{"compound": "gas-phase ion-pair formation e⁻ + SbCl2(SMe) → SbCl2⁻ + SMe⁺ (rearranged) + e⁻", "method": "ωB97M-V//ωB97X-D3(BJ)", "remark": "not checked against measurements; a ground state's spin is unsure", "thermochemical threshold energy at 0 K [eV]": 8.47}
{"compound": "gas-phase dissociative ionization e⁻ + Sc(NH2)(NEtMe)2 → Sc(NEtMe)2⁺ (rearranged) + NH2 + 2 e⁻", "method": "ωB97M-V//ωB97X-D3(BJ)", "remark": "not checked against measurements", "thermochemical threshold energy at 0 K [eV]": 9.18}
{"compound": "gas-phase dissociative electron attachment e⁻ + TaCl4(Me-amd) → TaCl3(Me-amd) + Cl⁻", "system": "Me-amd: N,N'-dimethylacetamidinato", "method": "r2SCAN-D4//ωB97X-D3(BJ)", "remark": "not checked against measurements", "thermochemical threshold energy at 0 K [eV]": 0.49}
{"compound": "gas-phase ion-pair formation e⁻ + MgCl(NMe2) → MgCl⁻ + NMe2⁺ (rearranged) + e⁻", "method": "CCSD(T)//ωB97X-D3(BJ)", "remark": "not checked against measurements", "thermochemical threshold energy at 0 K [eV]": 7.09}
{"compound": "loss of Cl⁻ from LaCl₂(NiPr₂) on gas-phase electron attachment to leave neutral LaCl(NiPr₂)", "method": "PBE0-D3(BJ)//ωB97X-D3(BJ)", "remark": "not checked against measurements", "thermochemical threshold energy at 0 K [eV]": 1.77}
{"compound": "gas-phase dissociative ionization e⁻ + TiCp(NMe2) → TiCp + NMe2⁺ (rearranged) + 2 e⁻", "method": "PBE0-D3(BJ)//ωB97X-D3(BJ)", "remark": "not checked against measurements; a ground state's spin is unsure", "thermochemical threshold energy at 0 K [eV]": 9.46}
{"compound": "gas-phase dissociative electron attachment e⁻ + As(NEtMe)2(OH) → As(NEtMe)2⁻ + OH", "method": "PBE0-D3(BJ)//ωB97X-D3(BJ)", "remark": "not checked against measurements", "thermochemical threshold energy at 0 K [eV]": 2.75}
{"compound": "the gas-phase ion-pair formation e⁻ + WF4(OH) → WF4⁺ + OH⁻ + e⁻", "method": "CCSD(T)//ωB97X-D3(BJ)", "remark": "not checked against measurements", "thermochemical threshold energy at 0 K [eV]": 11.22}
{"compound": "gas-phase dissociative ionization e⁻ + Si(NH2)(NMe2)3 → Si(NH2)(NMe2)2 + NMe2⁺ (rearranged) + 2 e⁻", "method": "r2SCAN-D4//ωB97X-D3(BJ)", "remark": "not checked against measurements", "thermochemical threshold energy at 0 K [eV]": 9.82}
{"compound": "the gas-phase dissociative electron attachment e⁻ + MgCp(OSiMe3) → Mg(OSiMe3) + Cp⁻", "method": "PBE0-D3(BJ)//ωB97X-D3(BJ)", "remark": "not checked against measurements", "thermochemical threshold energy at 0 K [eV]": 1.70}
{"compound": "gas-phase dissociative ionization e⁻ + Pt(CO)3(NMe3) → Pt(CO)3 + NMe3⁺ + 2 e⁻", "method": "PBE0-D3(BJ)//ωB97X-D3(BJ)", "remark": "not checked against measurements", "thermochemical threshold energy at 0 K [eV]": 7.98}
{"compound": "loss of F⁻ from OsOF₄ on gas-phase electron attachment to leave neutral OsOF₃", "method": "CCSD(T)//ωB97X-D3(BJ)", "remark": "not checked against measurements; some of this molecule's thresholds have a large triples correction", "thermochemical threshold energy at 0 K [eV]": 0.27}
{"compound": "the gas-phase dissociative ionization e⁻ + Hf(GeH3)(NMe2)3 → Hf(NMe2)3⁺ + GeH3 + 2 e⁻", "method": "r2SCAN-D4//ωB97X-D3(BJ)", "remark": "not checked against measurements", "thermochemical threshold energy at 0 K [eV]": 8.28}
{"compound": "the gas-phase dissociative ionization e⁻ + Nb(SiMe3)F4 → NbF4⁺ + SiMe3 + 2 e⁻", "method": "ωB97M-V//ωB97X-D3(BJ)", "remark": "not checked against measurements", "thermochemical threshold energy at 0 K [eV]": 10.29}
{"compound": "gas-phase dissociative ionization e⁻ + YCl2(OtBu) → YCl(OtBu)⁺ + Cl + 2 e⁻", "method": "B2GP-PLYP-D3(BJ)//ωB97X-D3(BJ)", "remark": "not checked against measurements", "thermochemical threshold energy at 0 K [eV]": 11.11}
{"compound": "the gas-phase dissociative ionization e⁻ + ZrCl3(O2CH) → ZrCl3⁺ + O2CH + 2 e⁻", "method": "CCSD(T)//ωB97X-D3(BJ)", "remark": "not checked against measurements", "thermochemical threshold energy at 0 K [eV]": 13.33}
{"compound": "gas-phase dissociative ionization e⁻ + GeMe3(OSiH3) → GeMe3 + SiH3O⁺ (rearranged) + 2 e⁻", "method": "CCSD(T)//ωB97X-D3(BJ)", "remark": "not checked against measurements", "thermochemical threshold energy at 0 K [eV]": 11.11}
{"compound": "gas-phase dissociative ionization e⁻ + AlMe2(CH2SiMe3) → AlMe2⁺ + CH2SiMe3 + 2 e⁻", "method": "CCSD(T)//ωB97X-D3(BJ)", "remark": "not checked against measurements", "thermochemical threshold energy at 0 K [eV]": 9.79}
{"compound": "gas-phase dissociative ionization e⁻ + MoO2(NH2)(iPr-amd) → MoO(NH2)(iPr-amd)⁺ + O + 2 e⁻", "system": "iPr-amd: N,N'-diisopropylacetamidinato", "method": "PBE0-D3(BJ)//ωB97X-D3(BJ)", "remark": "not checked against measurements", "thermochemical threshold energy at 0 K [eV]": 11.38}
{"compound": "gas-phase dissociative ionization e⁻ + SnEt2Cl → SnEtCl + C2H5⁺ + 2 e⁻", "method": "CCSD(T)//ωB97X-D3(BJ)", "remark": "not checked against measurements", "thermochemical threshold energy at 0 K [eV]": 9.34}
{"compound": "dipolar dissociation (DD) channel e⁻ + Fe(OAc)₃ → [OAc]⁻ + [Fe(OAc)₂]⁺ + e⁻ (gas phase)", "method": "r2SCAN-D4//ωB97X-D3(BJ)", "remark": "not checked against measurements", "thermochemical threshold energy at 0 K [eV]": 7.78}
{"compound": "the gas-phase dissociative electron attachment e⁻ + NbCl4(OiPr) → NbCl4⁻ + OiPr", "method": "PBE0-D3(BJ)//ωB97X-D3(BJ)", "remark": "not checked against measurements", "thermochemical threshold energy at 0 K [eV]": 0.73}
{"compound": "gas-phase dissociative ionization e⁻ + PdCpH → PdCp⁺ + H + 2 e⁻", "method": "ωB97M-V//ωB97X-D3(BJ)", "remark": "not checked against measurements", "thermochemical threshold energy at 0 K [eV]": 9.31}
{"compound": "the gas-phase dissociative electron attachment e⁻ + LaCl3(thf) → LaCl2(thf)⁻ (as loosely held pieces) + Cl", "system": "thf: tetrahydrofuran", "method": "r2SCAN-D4//ωB97X-D3(BJ)", "remark": "not checked against measurements", "thermochemical threshold energy at 0 K [eV]": 5.14}